Simulation summary

Task: estimate the r2SCAN ΔSCF on r2SCAN+rVV10 geometries result for a surface Si atom (bonded to 3 N, and to Cl of the adsorbate; 0.4 Å above the adsorbate-free surface's top heavy atom) beside reacted HCl (split into Cl (on Si) and H (on N)) on bare (10-10) β-Si3N4 (θ = 0.76 nm⁻²) (remark: its lab check passed, but had no case like this; other products may be lower).
Answer: Si 2p3/2 core ionization energy (relative to the vacuum level of the surface with no adsorbate, calibrated using one experimental peak) 108.09 eV, Si 2p3/2 core-level shift with respect to the substrate line 0.70 eV, Si 2p3/2 CLS in the initial-state approximation, relative to the substrate peak 0.56 eV and Si 2p3/2 XPS shift due to final-state effects, measured from the substrate's own peak 0.14 eV

Q: What does harmonic transition-state theory on rev-vdW-DF2 give for the reaction Ru(dmbd)(CO)3(a) → Ru(CO)3(a) + dmbd(a) on Ru(10-15) (dmbd: 2,3-dimethylbutadiene) (remark: this method missed its lab check on barriers; it probably has a faster way to split; DFT didn't follow the whole path)?
A: The log₁₀ of the forward rate constant k_f (s⁻¹) at 200 °C is 7.8, the log₁₀ of the forward rate constant k_f (s⁻¹) at 300 °C is 8.8, the log₁₀ of the forward rate constant k_f (s⁻¹) at 400 °C is 9.5 and the log10 of the reverse rate constant in s⁻¹ at 300 °C, per site at unit coverages is -0.7.

Q: What does r2SCAN+rVV10 give for SiMe3(NHSiMe3) adsorbed on hydroxylated wurtzite ZnO(0001), with 5.6 bridging OH per nm² (adsorbed as the whole molecule, 0.92 per square nanometre) (remark: not checked against measurements; the slab has an unscreened polarization field; a bond of the surface opens)?
A: The adsorption energy E_ads (negative = exothermic) is -1.02 eV.

Task: estimate the r2SCAN+rVV10 result for the reaction N-H* + GaMe3 → N-GaMe2* + CH4 (first ligand exchange) on TiN(111) terminated by a full NH layer at the next N lattice sites (in-plane supercell area 0.93 nm²).
Answer: zero-point vibrational contribution to the activation energy out of the adsorbed precursor state -0.11 eV, zero-point vibrational contribution to the energy of the activated complex, relative to the separated reactants -0.09 eV, ZPE(adsorbed state before reaction) − ZPE(separated reactants) 0.02 eV and zero-point correction to ΔE_rxn, from the separated reactants to the separated products -0.03 eV

Q: What does HSE06 give for C_i defect near the interface of nitrided SiO2 on the (11-20) face of 4H-SiC (0.9 Å into the 4H-SiC from interface 2, bonded to 1 O at charge +2, bonded to 1 N + 3 Si at charge -2) (remark: one site in one model; this method missed its lab check)?
A: The trap energy E_T − E_V for the +1/0 transition, with E_V of 4H-SiC is 1.02 eV, the +1/0 transition level below the CBM of 4H-SiC is 2.12 eV, the (+1/0) charge transition level above the VBM of amorphous SiO2 is 3.61 eV, the E_CBM(a-SiO2) − ε(+1/0) is 3.86 eV, the trap energy E_T − E_V for the 0/-1 transition, with E_V of 4H-SiC is 2.84 eV and the 0/-1 transition level below the CBM of 4H-SiC is 0.30 eV.

Task: estimate the PBEsol result for Na/Ta co-doped SrTiO3 perovskite (2 Na replacing Sr and 2 Ta replacing Ti per 8 f.u.) (one SQS supercell relaxed to zero stress, Cm symmetry) (remark: not checked against measurements).
Answer: frequency of the lowest optical mode at Γ in the 40-atom cell without LO-TO splitting 36 cm^-1 and highest Γ-point optical phonon frequency (40-atom cell, without LO-TO splitting) 887 cm^-1

Task: estimate the r2SCAN result for P6_3mc GaN with a substitutional Bi_N concentration of 6.1×10²⁰ cm⁻³ (1.39% of N sites) (periodically repeated neutral dopants, lattice constants fixed at the undoped r2SCAN values, no SOC) (remark: not checked against measurements).
Answer: dopant scattering strength for electrons 0.65 eV from the band edge at scattering vector 0.40 Å⁻¹, as rms matrix element times cell volume 60 eV Å³

Task: estimate the TASK result for an O vacancy with added 2 H near the interface of Hf0.5Zr0.5O2/SiO2 on Si(001) (0.1 Å into amorphous Hf0.5Zr0.5O2 from interface 2, the first SiO2/Hf0.5Zr0.5O2 interface) (remark: one site in one model; one charge is only metastable; includes a wider rearrangement of the stack; its depth differs with its charge; the same calculation in HSE06 missed its lab check).
Answer: thermodynamic transition level ε(+1/0) relative to the Si valence band maximum -1.87 eV

Task: estimate the r2SCAN+rVV10 result for a shorted capacitor of wurtzite Al0.67Sc0.33N (0001) on Pt(111) and under W-ended WN(0001) (8 cation planes thick, ordered alloy with zigzag chains of the rarer cation, fcc Pt and NiAs-type WN strained to fit the film, abrupt single-domain model, polarized toward the top interface) (remark: not checked against measurements).
Answer: P_z(mid-film structure) − P_z(layered hexagonal) at zero field 104.5 μC cm⁻², electric displacement D at the film center 103.6 μC cm⁻², mid-film ε_⊥ (vs. bulk clamped to the film's in-plane lattice) -0.3 % and average out-of-plane polar displacement of cations relative to anions in the bulk 0.50 Å

Task: estimate the HSE06 on r2SCAN geometries result for an O atom (bonded to 2 In, 1 Ga and 1 Zn; 3.38 Å from the defect) at an O vacancy (charge +2; the missing O was bonded to 1 In, 1 Ga and 1 Zn; nearest metals Ga at 2.4 Å, In at 2.5 Å, Zn at 2.6 Å, Ga at 2.8 Å and Zn at 3.3 Å) in InGaZnO4 in a low-density amorphous state at 5.24 g/cm³ (remark: such values missed their lab check; a learned potential made the glass).
Answer: oxygen-17 quadrupolar coupling C_Q -2.25 MHz

Task: estimate the r2SCAN result for a Ga atom (bonded to 4 O and 1 H; to 4 O without the defect; 1.73 Å from the defect) at interstitial H (charge -1; as H on metal; nearest metals Zn at 1.7 Å, Ga at 1.7 Å, Ga at 2.6 Å, Ga at 2.6 Å and Ga at 3.3 Å) in amorphous Ga-Zn-O with Ga:Zn = 5:1 (remark: not checked against measurements; a learned potential made the glass; usually not the lowest form at this charge; without the cell's charged background, about 0.2 eV higher per unit of positive charge; with the core hole its sign may differ).
Answer: initial-state Ga 1s core-level shift (CLS) from the mean Ga binding energy in the defect-free film 0.25 eV and initial-state chemical shift of the Ga 1s XPS binding energy from the same atom's defect-free value -0.12 eV

Task: estimate the r2SCAN on rescaled PBEsol geometries result for a substrate-free layer, 3 nm thick, parallel to the (111) plane of Ni in Fm-3m, #225 (15-atomic-layer-thick film).
Answer: maximum magnetic moment per atomic site 0.79 Bohr magnetons, lowest signed atom-resolved magnetic moment (positive along the largest moment) 0.72 Bohr magnetons and net magnetic moment per 15-atom cell (sum of atomic moments) 11.15 Bohr magnetons

Task: estimate the ωB97M-V//ωB97X-D3(BJ) result for gaseous VHEt3 (name: triethylhydridovanadium).
Answer: V 3d weight in the excess-electron MO of the relaxed anion 96 % and r_rms (added-electron orbital, anion at its optimized geometry) 1.0 Å

Task: estimate the DD-r2SCAN result for rhodium replacing hafnium in ordered Hf0.5Zr0.5O2 in Pc, #7 (μ_tot(q = -4) = 1 μB, μ_tot(q = -5) = 0 μB, q = -4 in a metastable atomic configuration) (remark: it has rearranged away from the named sites; one charge is never the lowest (negative U); the host also self-traps holes; such values missed their lab check).
Answer: classical (Franck-Condon) emission energy for radiative hole capture at charge -5 3.86 eV

Q: What does r2SCAN give for TaAl3 in I4/mmm (D022 structure, under a constant hydrostatic pressure of 8 GPa, in tension along [001], other stresses relaxed, stress and strain counted from the hydrostatic state) (remark: past the first instability in r2SCAN)?
A: The ε_trans (⊥ load, ⊥ [100]) at ε_axial = +32.5% is -2.7 %.

Task: estimate the r2SCAN+rVV10 result for the band of the O-H stretch of hydrogen-bonded OH bonded to La and Si (one mode per cell) at the reacting site after the step La-O-H* + HfCl4 → La-O-HfCl3* + HCl (earlier: LaCp3 binds at O-H and loses Cp as CpH, then H2O replaces the grafted group's Cp with OH, releasing CpH (twice)) on α-cristobalite SiO2(101) surface with 4.9 single silanol groups per nm² (1.6 nm² per periodic cell) (remark: not checked against measurements; the product may have lower forms).
Answer: infrared intensity per cell for polarization perpendicular to the surface 440 km/mol

Q: What does RPBE on r2SCAN geometries give for vacancy-assisted silver migration in IrSi in Pnma, #62 (replacing silicon, paired with a silicon vacancy, b the shortest and c the longest axis) (remark: not checked against measurements; activation energies built on it missed their lab check)?
A: The migration energy along [010] is 1.06 eV, the upper limit on the migration energy for diffusion in all three dimensions is 1.94 eV and the highest saddle-point energy for solute jumps, relative to the most stable solute–vacancy pair is 0.24 eV.

Q: What does r2SCAN give for Na on Ge's site in zinc-blende GeSi in F-43m (remark: the spin is unsure)?
A: The unpaired-spin count for q = 0 is 1 and the Na local moment for q = 0 (PAW sphere) is 0.01 Bohr magnetons.

Q: What does PBEsol on HSE06 geometries give for an interstitial cobalt atom in GaAs (charge state +1, S = 1, approximately T_d symmetry)?
A: The total arsenic spin population is 0.21 electrons, the total cobalt spin population is 1.64 electrons and the total gallium spin population is 0.14 electrons.

Task: estimate the PBE0-D3(BJ)//ωB97X-D3(BJ) result for the reactant complex of the gas-phase ligand exchange Cu(hfac)(cod) + BH3 → CuH(cod) + BH2OC(CF3)(CHC(CF3)(O)) (singlet; cod: 1,5-cyclooctadiene, hfac: hexafluoroacetylacetonate) (remark: not checked against measurements).
Answer: H(298 K) − ΣH(free reactants, 298 K) -62.3 kJ mol⁻¹

Task: estimate the CCSD(T)//ωB97X-D3(BJ) result for the gas-phase dissociative ionization e⁻ + SbCl2(OSiMe3) → SbCl(OSiMe3)⁺ + Cl + 2 e⁻ (remark: not checked against measurements).
Answer: thermochemical threshold at 0 K 10.94 eV

Task: estimate the r2SCAN+rVV10 result for the reaction La-O + H2 → La-H + H-O of one molecule with one La-O bond in amorphous phase of La2O3 (at one 2.44 Å bond picked for a low transition state, with the attacked La bonded to 6 O, and the leaving O to 4 La at angles of 90°, 119° and 137° to the bond, at the transition state) (remark: a learned potential made the glass; the attacked bond doesn't fully break).
Answer: imag. freq. (rest of host fixed) 332 cm^-1, interatomic distance from the attacked La center to the leaving-group O 2.54 Å, La(attacked)–H(attacking, from the molecule) distance 2.67 Å, H(attacking)–H(transferred) distance 0.89 Å and distance of the transferred hydrogen atom from the leaving oxygen atom 1.44 Å

Q: What does r2SCAN+rVV10 with HSE06 band edges give for an interstitial gold atom in ordered Mg0.75Cd0.25Te in P-43m, #215 (ordered alloy) (remark: a lower state may be missing)?
A: The most positive stable charge state is 1 e and the minimum stable charge q_min is -1 e.

Q: What does rev-vdW-DF2 give for SiHI2 adsorbed on the Br-precovered Si-terminated C54-TiSi2(111) surface (8.8 Br/nm²) (slab cell with a surface area of 1.36 nm²) (remark: this method missed its lab check on clean surfaces; the surface itself rearranges; the layer rearranges into a lower form than its reference; an adsorbed state may be short-lived; the layer has a lower arrangement that the search missed; the search may have missed a lower arrangement of the layer; may include a further rebuilding of the surface; the layer is metastable)?
A: The formation energy relative to HI(g), SiH4(g) and H2(g) is -0.55 eV and the weakening of adsorption relative to the clean surface (positive if weaker) is 1.93 eV.